1. Ag2NiO2 (space group No. 166): DFT-PBEsol (remark: doubtful: it includes the strain energy of another functional's geometry) E_f -0.44 eV/atom
2. TiMoNi3Al3 (space group No. 160): PET-OMat-S (machine-learned potential) E_f -0.34 eV/atom
3. Ga5Al5C6N2 (space group No. 156): DFT-PBEsol E_f -0.07 eV/atom
4. PbSi5C3Ge3 (space group No. 156): rSCAN (remark: doubtful: it includes the strain energy of another functional's geometry) E_f 0.22 eV/atom
5. Cd4HgS5 (space group No. 44): DFT (LDA) E_f -0.70 eV/atom
6. VTa2C3 (space group No. 164): MACE-MPA-0 (machine-learned potential) E_f -0.55 eV/atom
7. InGaAs2 (space group Amm2): PET-MAD-S 1.6+D3(BJ) (machine-learned potential) E_f -0.39 eV/atom
8. Ge7Sn (space group No. 156): DFT (LDA) (remark: doubtful: it includes the strain energy of another functional's geometry) E_f 0.04 eV/atom
9. GeBi2Sb2Te7 (space group No. 164): DFT (r2SCAN) (remark: doubtful: it includes the strain energy of another functional's geometry) E_f -0.15 eV/atom
10. AlIn2GaO6 (space group R3): DFT-PBE E_f -1.89 eV/atom
11. TiHfSe4 (space group P-6m2): PET-OMat-S (machine-learned potential) (remark: doubtful: it includes the strain energy of another functional's geometry) E_f -1.04 eV/atom
12. ZrW3Si4 (space group No. 25): PET-OMat-S (machine-learned potential) (remark: doubtful: it relaxed to a cell whose proportions differ from the given one's by over 8%) E_f -0.13 eV/atom
13. PtMoTe4 (space group No. 164): rev-vdW-DF2 E_f -0.14 eV/atom
14. InGa3As2Sb2 (space group No. 160): DFT (r2SCAN) (remark: doubtful: it includes the strain energy of another functional's geometry) E_f -0.29 eV/atom
15. IrNi2Cu2Al5 (space group No. 8): PET-OMat-S (machine-learned potential) E_f -0.49 eV/atom
16. KMn4SbO7 (space group No. 36): PBE+U E_f -1.99 eV/atom
17. SnHfS4 (space group P-3m1): PET-OMAD-S+D3(BJ) (machine-learned potential) E_f -1.15 eV/atom
18. Ga7AlP3As5 (space group No. 8): DFT-PBEsol E_f -0.36 eV/atom
19. HfPtS2Se2 (space group No. 10): MACE-MPA-0+D3(BJ) (machine-learned potential) E_f -0.85 eV/atom
20. AgSbTe2 (silver antimony telluride) (space group No. 160): PET-OMat-S (machine-learned potential) E_f 0.01 eV/atom [expt.: AgSbTe2 (Fm-3m): formation enthalpy -44.5 kJ/mol (298 K, EMF)]
21. BaAl2HfO6 (space group No. 121): MACE-MPA-0+D3(BJ) (machine-learned potential) E_f -3.13 eV/atom
22. MgTiS3 (space group No. 1): DFT (r2SCAN) E_f -1.46 eV/atom
23. RuIrSi4 (space group No. 166): MACE-MPA-0 (machine-learned potential) E_f -0.40 eV/atom
24. Gd2Rh9B6 (space group P6/mmm): PBE+U E_f -0.63 eV/atom